Compound & Symmetry & Case & Functional & Remark & Result \\
\hline
CH₂NH(ads) on Rh(111) & - & - & rev-vdW-DF2 & this method missed its lab check & surface binding energy of the adsorbate, E_b (negative if bound) -1.72 eV; ΔE_form with CH₄, NH₃ and H₂ gases as the energy reference 0.69 eV \\
V_O near the a-Al₂O₃/a-InGa₃Zn₂O₈ interface & - & 6.7 Å into the amorphous InGa3Zn2O8 from interface 2, total charge +2, reaction: H in the O vacancy + H on a nearby anion → the vacancy + H2 & r²SCAN + harmonic transition-state theory & one path at one site in one model; only H's modes are counted; no tunnelling; not checked against measurements & reverse-rate isotope ratio, H over D, at T = 125 °C 2.1; reverse-rate isotope ratio, H over D, at T = 400 °C 2.0 \\
interstitial O₂ in amorphous In-Ga-O (In:Ga = 3:1) & - & void-adjacent site where it sits as triplet O₂ in charge state 0, neither O bonded to a metal & DD-PBE0 & a learned potential made the glass; not checked against measurements, and a related check on crystals missed; one site in one model & transition level (0/-2) below E_c 0.66 eV; acceptor level (0/-1) below E_c 0.72 eV; double acceptor level (-1/-2) below E_c 0.61 eV \\
an O vacancy in amorphous In-Zn oxide (In:Zn = 1:5) & - & 150-atom sample no. 5 & r²SCAN + transition-state theory & a learned potential made the glass; not checked against measurements & diffusion activation energy of the defect (charge state +2, 100–400 °C) 1.27 eV; log10 of the Arrhenius prefactor of the diffusivity in cm²/s for charge +2 between 100 and 400 °C -0.7 \\
excess B atom in non-crystalline Ta₂N & - & inserted into the largest voids, then relaxed, average over sites & r2SCAN meta-GGA & a learned potential made the glass & electrons lost by B at its resting site (Bader analysis) -0.84 e; Bader volume of B at its equilibrium site 11.3 Å^3; magnetic moment of B at rest 0.0 μ_B; nearest-neighbor distance of B in the relaxed structure 2.02 Å \\
CH₃C(O)CHC(CH₂)O* → CH₂C(O)CHC(CH₂)O* + H* on Ru(10-11) & - & - & rev-vdW-DF2 & not checked against measurements & energy of reaction with all species adsorbed separately -0.51 eV \\
CHCHCHCHCHCH* → CHCHCHCHCHC* + H* on Ni(111) & - & - & rev-vdW-DF2 & this method missed its lab check & transition-state energy relative to the adsorbed reactant 0.60 eV \\
nickel disilicide & Fm-3m, #225 & free-standing (100) slab, 0.72 nm thick,, 5 atomic planes, top and bottom surfaces terminated by silicon & RPBE on rescaled r²SCAN geometries & this method missed its lab check on elements' work functions & WF 4.84 eV \\
4H-silicon carbide & P6₃mc, #186 & B substitutional on Si paired with a missing C atom, 4H polytype, charge -1, on the C site with 4 Si at 1.88 to 1.90 Å and the Si site with 4 C at 1.88 to 1.89 Å, atom: C with 1 B at 1.63 Å and 3 Si at 1.90 to 1.92 Å, 1.6 Å from the defect & r2SCAN meta-GGA & the vacancy's electrons may be shared out unevenly & ground-state Bader charge of C -2.62 e; change in C Bader charge relative to the perfect crystal 0.11 e \\
AlF dissociation step on Al-terminated Al₃Ta(110) (AlF(a) → Al(a) + F(a)) & - & - & rev-vdW-DF2 & this method puts whole depositions too far uphill & energy of reaction with all species adsorbed separately -0.22 eV \\
clean W(110) & - & pentakis(dimethylamido)tantalum adsorbed on a full inhibitor layer of (dimethylamino)trimethylsilane (bound by SiMe3(NMe2) → SiC5H14N* + ½ H2; 2.0 per nm²), simulation cell cross-section 1.48 nm² & transition-state theory on optB88-vdW//r²SCAN+rVV10 & not checked against measurements; with estimated vibrations & log10 of the molecular desorption rate constant in s⁻¹ at 150 °C 10.8; log10 of the molecular desorption rate constant in s⁻¹ at 250 °C 12.5 \\
Mo & Im-3m & interstitial S & DFT (PBEsol) & not checked against measurements; may not be converged with the cell's size & formation energy above that of the most favorable S site 2.77 eV \\
a-InGaZnO₄ (low density, 4.75 g/cc) & - & In atom (bonded to 4 O at 1.99 to 2.14 Å), quenched, defect-free, sample ID 7 & HSE06 on r²SCAN geometries & such values missed their lab check, which had only other elements; a learned potential made the glass & ¹¹⁵In quadrupole coupling C_Q (eQV_zz/h) -375 MHz \\
CH₃O adlayer on Si-terminated MnP-type RhSi(011) (b < a < c) & - & cell cross-section 1.58 nm^2 & r²SCAN+rVV10//rev-vdW-DF2 & not checked against measurements; the surface itself rearranges; may be far too high, as forms that rebuild the surface were set aside & ΔE_f per adsorbate at θ = 10.7 nm⁻² (ref. CH₄(g), H₂O(g), H₂(g)) 0.55 eV; ΔE_f per adsorbate at θ = 11.4 nm⁻² (ref. CH₄(g), H₂O(g), H₂(g)) 0.63 eV; ΔE_f per adsorbate at θ = 12.0 nm⁻² (ref. CH₄(g), H₂O(g), H₂(g)) 0.86 eV \\
gaseous Sb(vinyl)2⁻ & - & singlet, anion of: divinylantimony & ωB97X-D3(BJ) & - & centre-to-ligand Sb–C distance 2.126 Å; angle subtended at Sb by two C atoms 92 deg \\
amorphous Ga2O3 & - & Ga atom (with a share of the trapped electrons; neighbours O at 1.90, 1.92 and 1.95 Å; nearest metal Ga at 2.51 Å; 1.22 Å from the defect) at an O vacancy (charge 0; the missing O was bonded to 3 Ga; nearest metals Ga at 1.2 Å, Ga at 1.9 Å, Ga at 2.5 Å, Ga at 3.3 Å and Ga at 3.4 Å) & LAK on r²SCAN geometries & such values missed their lab check; a learned potential made the glass; includes a lasting rearrangement of the glass & quadrupole interaction constant C_Q of the ⁷¹Ga nucleus -20.8 MHz; quadrupole asymmetry parameter η 0.65 \\
TiCl₄ precursor or reactant on a fluorinated hexagonal wurtzite ZnO(10-10) surface with 11.9 fluorine atoms per nm² & - & coverage 0.75 × 10¹⁴ cm⁻², molecular state & r²SCAN+rVV10 & partly dissociated, with a bond stretched by over 18%; the surface is metastable, as it has a lower form; at best metastable, as a reacted form is lower in r2SCAN+rVV10; a bond of the surface opens & surface deformation energy 3.25 eV; deformation energy of the adsorbate 2.78 eV; interaction energy between the deformed adsorbate and the deformed surface -7.96 eV; non-local van der Waals contribution to the adsorption energy -0.73 eV; adsorption-induced change in zero-point energy 0.03 eV; top harmonic vibrational wavenumber of the adsorbate 623 1/cm \\
unsupported 12-cation-layer HfO₂ (100) slab cleaved from the monoclinic P21/c phase & - & clean surface & r²SCAN+rVV10 & not checked against measurements & surface energy σ (mean of both faces) 2.2 J m-2; relative energy with the bulk monoclinic (P21/c) phase set to zero 311.5 meV per cation; absolute electrostatic potential energy difference between the vacuum regions on either side of the slab 0.00 eV \\
neutral F atom interacting with a neutral Os atom in vacuum & - & most stable electronic state found, E = 0 for the dissociated atoms & scalar-relativistic r²SCAN & not checked against measurements & potential energy of interaction with the atoms 0.2 Å apart 10635.0 eV; potential energy of interaction with the atoms 0.25 Å apart 6546.1 eV; potential energy of interaction with the atoms 0.3 Å apart 4217.5 eV; potential energy of interaction with the atoms 0.35 Å apart 2803.4 eV; potential energy of interaction with the atoms 0.4 Å apart 1936.0 eV; potential energy of interaction with the atoms 0.45 Å apart 1378.9 eV \\
diamond cubic silicon & - & substitutional C impurity paired with H at an interstitial site, total magnetic moment 1 μB for q = 0 and 0 μB for q = -1 & r2SCAN meta-GGA & one charge would lose its carrier to a band; such values missed their lab check & full width at half maximum of the emission band at 0 K for hole capture at charge -1 0.11 eV \\
the reaction SiHF* → SiH* + F* on Ir(211) & - & - & harmonic transition-state theory on r²SCAN+rVV10//rev-vdW-DF2 & the same calculation in rev-vdW-DF2 missed its lab check on barriers & base-10 logarithm of the forward reaction rate constant in s⁻¹ at 200 °C 2.2; base-10 logarithm of the forward reaction rate constant in s⁻¹ at 300 °C 4.0; base-10 logarithm of the forward reaction rate constant in s⁻¹ at 400 °C 5.3; 300 °C reverse rate constant per site at unit coverages, log10(k/s⁻¹) 1.7 \\
Ta((CH3)3CN)(N(CH3)2)2(NH3) adsorbed on N-terminated ε-TaN(10-11) & - & - & RPBE//rev-vdW-DF2 & the same calculation in rev-vdW-DF2 missed its lab check & formation energy (reference phases: Ta(s), CH₄(g), NH₃(g), H₂(g)) 5.96 eV \\
clean Co(0001) & - & reaction Zr(NMe2)4 → Zr(NMe2)3* + NMe2* (Zr(NMe2)4 = tetrakis(dimethylamido)zirconium), simulation cell cross-section 0.84 nm² & r²SCAN+rVV10 & crowded by its periodic images & Zr–N separation at the saddle point for the bond that breaks 3.00 Å; lower bound on the imaginary frequency along the reaction coordinate at the transition state 152 1/cm \\
first intermediate in the aqueous cleavage of the In-O bond of In(OH)2(H2O)-OSn(OH)3 (a cluster model of an oxide of In, Ga, Zn or Sn, such as IGZO or ITO) by oxalic acid & - & 3 further explicit waters, etchant at 1 mol/L, a path on which the metal first binds the new group; at this point: with the bond whole and a new group other than water on the metal & ωB97M-V/SMD//B3LYP-D4 & - & In-O WBO (bond to leaving group) 0.47; partial charge on the central In from IAO population analysis 1.69 e; IAO-derived partial atomic charge on the O being displaced -0.88 e \\
reaction Ta((CH3)3CN)(N(CH3)2)* → Ta(N(CH3)2)* + (CH3)3CN* on Si-terminated TaSi2(10-12) & - & - & r²SCAN+rVV10//rev-vdW-DF2 & the same calculation in rev-vdW-DF2 missed its lab check & transition-state energy relative to the adsorbed reactant 1.71 eV \\
LaB₂C₂ & P4/mbm, #127 & geometry optimized at the r²SCAN level & r²SCAN with spin–orbit coupling + Boltzmann transport with a constant relaxation time & the same calculation in r2SCAN missed its lab check on Hall coefficients for a constant mean free path & ordinary low-field Hall coefficient R_H for B ∥ a at 295 K (negative for electrons) -2.51 ×10⁻¹⁰ m³/C; ordinary Hall resistivity per unit field ρ_H/B at 295 K for weak B along c (negative for electron-like conduction) -3.37 ×10⁻¹⁰ m³/C; orientationally averaged weak-field ordinary Hall coefficient at 295 K -2.79 ×10⁻¹⁰ m³/C \\
gaseous Si(NMe2)3(StBu) & - & - & PBE0-D3(BJ) & - & electric dipole moment 1.65 D; HOMO level -5.97 eV; computed ΔE_HOMO-LUMO 5.70 eV; ZPE correction to the electronic energy 982.4 kJ mol⁻¹; entropy at 298 K and standard pressure 620 J/(mol K); strongest infrared absorption peak, harmonic wavenumber 2982 1/cm \\
an extra Ir atom in amorphous Si3N4 & - & charge 0, mean over cells & r2SCAN meta-GGA & not checked against measurements; a learned potential made the glass; the guest binds to a flaw of the glass in some cells & ΔE‡ for 10 Å migration from the lowest-energy site 4.01 eV \\
dissociation of PtO₂ into PtO and O in the gas phase & - & - & B2GP-PLYP-D3(BJ)//ωB97X-D3(BJ) & not checked against measurements & bond dissociation energy (BDE) at 0 K 5.37 eV \\
a-InGaZnO (In:Ga:Zn = 1:4:1) & - & Ga atom (neighbours O at 1.81, 1.81 and 1.90 Å; H at 1.59 Å; nearest metal Zn at 3.11 Å; 1.59 Å from the defect) at an O vacancy holding one H (charge +1; as H on metal; the missing O was bonded to 3 Ga; nearest metals Ga at 1.8 Å, Ga at 2.0 Å, Ga at 2.1 Å, Ga at 2.8 Å and Ga at 3.4 Å) & HSE06 on r²SCAN geometries & such values missed their lab check; a learned potential made the glass & quadrupole interaction constant C_Q of the ⁷¹Ga nucleus 20.3 MHz; quadrupole asymmetry parameter η 0.33 \\
α-quartz silica & P3₂21, #154 & Ge substitutional on Si paired with a P substitutional on Si, charge state +1 & r2SCAN meta-GGA & such values missed their lab check & initial-state shift in Si 2p core-electron binding energy (ΔCEBE) from its perfect-crystal value, for a single atom 4.4 Å from the defect center 0.67 eV; initial-state shift in O 1s core-electron binding energy (ΔCEBE) from its perfect-crystal value, for a single atom 4.7 Å from the defect center 0.68 eV \\
clean (111) facet of bixbyite-structured In₂O₃ & - & Mo atom (in ClMoO2; bonded to 2 O and Cl, and to O of the surface) of reacted MoO2Cl2 (split into ClMoO2 (on In and O) and Cl (on In)), coverage 0.56 × 10¹⁴ cm⁻² & r²SCAN+rVV10 & other products may be lower & d(Mo–O) 1.74 Å; d(Mo–Cl) 2.25 Å; adsorbate–surface Mo–O bond length 1.74 Å; height relative to the topmost heavy atom of the surface before adsorption 1.6 Å \\